DFT-PBEsol gives ordered In0.5Ga0.5N [R3m] (uniaxial strain ∥ [0001]: +1%, transverse dimensions constant) a strain-induced change in total energy of 1.199 meV atom⁻¹ and a σ (uniaxial, tension positive) of 3.128 GPa.
DFT-PBE predicts that a nanosheet of CdSSeSn (in the SnGeSSe lattice) has a density of states within about 0.2 eV of the Fermi energy of 0.113 states/eV per atom.